Compound & Symmetry & System & Functional & Remark & Smallest titanium–oxygen separation at maximum stress between atoms that were neighbours at zero strain [Å] & Maximum Ti–O bond length at peak stress (bonds as defined in the unstrained crystal) [Å] & Smallest barium–oxygen separation at maximum stress between atoms that were neighbours at zero strain [Å] & Maximum Ba–O bond length at peak stress (bonds as defined in the unstrained crystal) [Å] \\
\hline
Ba1 O3 Ti1 & #99 & tetragonal perovskite structure, tensile loading in the [111] direction, all other stress components relaxed & r²SCAN & in r2SCAN the structure is unstable, or nearly so, even before it's strained; the structure may change to another form before the highest stress & 1.8 & 2.57 & 2.78 & 3.55 \\